{"formula": "amorphous GaF3", "case": "reaction Ga(NH3)* + NH3(g) → Ga(NH3)2* at a top Ga atom (originally bonded to 5 F), 1.39 nm² cell", "xc": "HSE06-D3(BJ)//r²SCAN+rVV10", "remark": "not checked against measurements; one site of one small amorphous model", "reaction energy of the ligand uptake step [eV]": -1.63}
{"formula": "α-AlF3(01-12) at its sixfold site", "case": "reaction Al(OH)2* + F* + H2O(g) → Al(OH)3* + HF(g) at a top Al atom (originally bonded to 6 F), 1.92 nm² cell", "xc": "HSE06-D3(BJ)//r²SCAN+rVV10", "remark": "not checked against measurements; a state may be metastable", "reaction energy of the ligand uptake step [eV]": 0.18}
{"formula": "ScF3(100) surface at a six-coordinate site", "case": "reaction Sc(CO)* + CO(g) → Sc(CO)2* at a top Sc atom (originally bonded to 6 F), 1.62 nm² surface cell", "xc": "r²SCAN+rVV10", "remark": "not checked against measurements; a state may be metastable", "reaction energy of the ligand uptake step [eV]": 0.19}
{"formula": "MnCl2(10-14)", "case": "reaction Mn(CF3COO)* + Cl* + CF3COOH(g) → Mn(CF3COO)2* + HCl(g) at a top Mn atom (originally bonded to 5 Cl), 1.58 nm² cell", "xc": "r²SCAN+rVV10", "remark": "not checked against measurements", "reaction energy of the ligand uptake step [eV]": 0.12}
{"formula": "amorphous SiO2 containing 1.4 free OH per nm²", "case": "reaction Si(dmae)* + Hdmae(g) → Si(dmae)2* + H* (on O) (dmae = 2-dimethylaminoethoxide) at a top Si atom (originally bonded to 4 O), 1.45 nm² surface cell", "xc": "r²SCAN+rVV10", "remark": "not checked against measurements; a state may be metastable; another Si also takes a fifth neighbour, which the equation doesn't show; one patch of a glass that a learned potential made; the site is in a strained three-membered ring; the surface is metastable, as it has a lower form", "reaction energy of the ligand uptake step [eV]": -1.05}
{"formula": "clean rutile TiO2(110) surface", "case": "reaction Ti* + Hdmae(g) → Ti(dmae)* + H* (on O) (dmae = 2-dimethylaminoethoxide) at a top Ti atom (originally bonded to 5 O), 1.15 nm² surface cell", "xc": "rev-vdW-DF2//r²SCAN+rVV10", "remark": "not checked against measurements; sensitive to the slab's thickness", "reaction energy of the ligand uptake step [eV]": -1.93}
{"formula": "β-ZrF4(100) with one added ZrF4 unit", "case": "reaction Zr(NH2)2* + F* + NH3(g) → Zr(NH2)3* + HF(g) at the added Zr atom (originally bonded to 6 F), 1.54 nm² cell", "xc": "ωB97M-V//r²SCAN+rVV10", "remark": "not checked against measurements; a state may be metastable", "reaction energy of the ligand uptake step [eV]": 0.83}
{"formula": "fluorine-terminated m-ZrO2(-111) with a F surface density of 18.0 nm⁻²", "case": "reaction Zr(CF3COO)* + F* + CF3COOH(g) → Zr(CF3COO)2* + HF(g) at a top Zr atom (originally bonded to 6 F; already out on the surface, 6.4 Å from its lattice site), restructured surface, 1.33 nm² supercell", "xc": "ωB97M-V//r²SCAN+rVV10", "remark": "not checked against measurements; a state may be metastable; the surface has many rebuilt forms, and lower ones may exist; the surface is metastable, as it has a lower form", "reaction energy of the ligand uptake step [eV]": -0.45}
{"formula": "fluorinated (110)-oriented rutile SnO2 with a surface fluorine concentration of 9.3 atoms nm⁻²", "case": "reaction Sn(SCH3)3* + F* + CH3SH(g) → Sn(SCH3)4* + HF(g) at a top Sn atom (originally bonded to 5 O and 1 F), 1.29 nm² surface cell", "xc": "RPBE//r²SCAN+rVV10", "remark": "not checked against measurements; a state may be metastable; sensitive to the slab's thickness", "reaction energy of the ligand uptake step [eV]": 1.21}
{"formula": "(111) crystal plane of beta-phase PbF2, as a surface", "case": "reaction Pb* + F* + HBr(g) → PbBr* + HF(g) at a top Pb atom (originally bonded to 7 F), 1.35 nm² surface cell", "xc": "r²SCAN+rVV10", "remark": "not checked against measurements; may include a rearrangement of the surface", "reaction energy of the ligand uptake step [eV]": -0.65}